Task: estimate the HISS result for interstitial carbon near the interface between amorphous Al2O3 and the underlying amorphous InGaZn4O7 (5.7 Å into the amorphous InGaZn4O7 from interface 2, bonded to 3 O at charge +4, bonded to 1 In + 2 O at charge +2) (remark: one site in one model; shallow levels aren't counted; includes a wider rearrangement of the stack; its depth differs with its charge).
Answer: lowest-formation-energy charge state with the Fermi level at the valence band edge of amorphous InGaZn4O7 4 e and stable charge q with the Fermi energy at the amorphous InGaZn4O7 conduction-band edge 2 e

Q: What does DFT-r2SCAN give for interstitial oxygen near the interface between amorphous HfO2 and the underlying amorphous InGaZn4O7 (0.1 Å into amorphous InGaZn4O7 from interface 2, bonded to 2 O at charge +2 and to 1 Ga + 1 Hf + 1 Zn at charge -2) (remark: one site in one model; shallow levels aren't counted)?
A: The lowest-formation-energy charge state with the Fermi level at the valence band edge of amorphous InGaZn4O7 is 1 e and the stable charge q with the Fermi energy at the amorphous InGaZn4O7 conduction-band edge is -2 e.